potassium uranium plutonium sulfide K2UPu2S6 (space group #12) by r2SCAN+rVV10 → VBM offset between the two spin channels 1.95 eV, energy separation between the spin-up and spin-down conduction band minima 1.06 eV
intermetallic Pd6AgAu5 (space group #10) by r2SCAN → N(E_F) including spin-orbit coupling 0.51 per eV per atom
Ca2Y (space group Cmcm) by r2SCAN → d ln M/d ln V 0.12, hydrostatic bulk modulus 23.5 GPa
MgP4O11 (space group Cmce) by r2SCAN → E_f -2.40 eV per atom
intermetallic YZn2Al3 (space group #12) by r2SCAN → Drude plasma frequency 4.50 eV, RMS Fermi velocity 6.32 ×10⁵ m/s, product of electrical resistivity ρ and carrier mean free path λ 16.9 ×10⁻¹⁶ Ω m², minimum plasma frequency 3.43 eV, maximum plasma frequency 5.05 eV, ρλ product along the best axis 13.9 ×10⁻¹⁶ Ω m²
intermetallic Y2Ga2Al (space group #127) by r2SCAN → ⟨V_Bader⟩(Y) 16.9 Å³, ⟨V_Bader⟩(Ga) 26.5 Å³, ⟨V_Bader⟩(Al) 21.8 Å³
NiCoP2O7 (space group C2) by r2SCAN+U → elastic constant C44 99.1 GPa, elastic constant C55 71.2 GPa, elastic constant C66 26.2 GPa, elastic constant C15 15.5 GPa, elastic constant C25 22.2 GPa, elastic constant C35 15.9 GPa
BaMn2PN (space group Cmcm) by r2SCAN → Ba 5p orbital occupancy per atom 6.0, occupied Ba 5p band center relative to the valence band maximum -14.03 eV, Mn 3d orbital occupancy per atom 5.5, occupied Mn 3d band center relative to the valence band maximum -2.80 eV, P 3p orbital occupancy per atom 4.5, occupied P 3p band center relative to the valence band maximum -3.13 eV